r2SCAN+rVV10 predicts that bismuth selenide (0001) [R-3m] covered by dinickel silicide (101) [Pnma] has a shortest distance across of 2.29 Å and an interface dipole of 0.06 eV.

r2SCAN+rVV10 predicts that boron nitride (100) [F-43m] covered by zirconium trialuminide (001) [I4/mmm] has a shortest distance across of 1.89 Å and an interface dipole of -2.22 eV.

r2SCAN+rVV10 gives tin disulfide (0001) [P-3m1] covered by Mo3Te4 (11-20) [R-3] a shortest distance across of 3.39 Å and an interface dipole of -0.16 eV.

r2SCAN+rVV10 gives yttrium oxide (110) [Ia-3] covered by PrCd (110) [Pm-3m] a shortest distance across of 2.35 Å and an interface dipole of 1.87 eV.

r2SCAN+rVV10 predicts that tin niobate (001) [C2/c] covered by titanium digermanide (010) [Fddd] has a shortest distance across of 1.91 Å and an interface dipole of -0.10 eV.

r2SCAN+rVV10 gives I4/mmm TiGa3(112) on Pca21 ZrO2(100) a shortest distance across of 1.94 Å and an interface dipole of 0.06 eV.

r2SCAN+rVV10 predicts that GeAsSe (001) [Pnna] covered by Nb2Se3 (10-1) [P2_1/m] has a shortest distance across of 3.40 Å and an interface dipole of 0.09 eV.

r2SCAN+rVV10 gives zinc oxide (11-20) [P6_3mc] covered by Pd2B (101) [Pnnm] a shortest distance across of 2.20 Å and an interface dipole of -0.01 eV.

r2SCAN+rVV10 gives cobalt aluminate (111) [Fd-3m] covered by scandium diboride (0001) [P6/mmm] a shortest distance across of 1.39 Å and an interface dipole of -0.21 eV.

r2SCAN+rVV10 gives barium magnesium tungstate (111) [Fm-3m] covered by Cu3Sn (100) [Pmmn] a shortest distance across of 2.05 Å and an interface dipole of 2.79 eV.

r2SCAN+rVV10 gives Pm-3m ScPt(110) on P-4m2 AlInP2(112) [zincblende (110)] a shortest distance across of 2.42 Å and an interface dipole of -0.63 eV.

r2SCAN+rVV10 gives terbium vanadate (110) [I4_1/amd] covered by Ta3B2 (100) [P4/mbm] a shortest distance across of 1.96 Å and an interface dipole of -0.47 eV.